With HSEsol, we obtain for La2NiSb (Pnma) (+1% uniaxial strain along [001]) a computed bandgap energy of 0.0 eV.

With LDA, we obtain for tetragonal In₅RhSc (P4/mmm, tetragonal) a mean density of states in a window of roughly ±0.2 eV centred on E_F of 0.310 states/eV per atom.

With GAM, we obtain for tetragonal MnNiSrGe₂ (I4̄m2, tetragonal) (-0.5% isotropic strain within the (110) plane) a net magnetic moment μ of 0.7 μ_B/atom.

Calculations on tetragonal CuFeAg₂P₂O₈ (P4̄, tetragonal) with r²SCAN yield a maximum site-projected spin moment of 3.627 μ_B.

With HSE06+D3(BJ), we obtain for triclinic C₈H₈O₂Te₂ (P1̄, triclinic) a computed lowest direct band-gap energy E_dir of 1.039 eV.

Calculations on Pt3RuNi4 (Pmm2) with r²SCAN (remark: doubtful; without LO-TO splitting) yield a highest phonon wavenumber at q = 0 (without LO–TO splitting) of 251 cm^-1.

With HSE06, we obtain for tetragonal CuV₇ (I4/mmm, tetragonal) an enthalpy of formation of 0.1 eV atom⁻¹.

With HISS, we obtain for trigonal Al₄SnFe₇ (P3̄m1, trigonal) a computed bandgap energy of 0.0 eV.

With HSE12, we obtain for CdClI (P21/m) (+3.6% uniaxial strain along [001]) a computed lowest direct band-gap energy E_dir of 3.643 eV.

Calculations on cubic PbMn₃ (Pm3̄m, cubic) with GGA-PBEsol (remark: not the ground state) yield an atomic volume of 14 A^3/atom.

With r²SCAN+SOC, we obtain for rhombohedral Pd₃IrY₂ (R3̄m, rhombohedral) (external pressure of 8 GPa) an atomic volume of 18 A^3/atom.

Calculations on orthorhombic Y₂LaCaTe₄ (Cmmm, orthorhombic) with TM yield a mean density of states in a window of roughly ±0.4 eV centred on E_F of 0.531 states/eV per atom and an energy relative to the ordered P2/m structure of 18.65 meV atom⁻¹.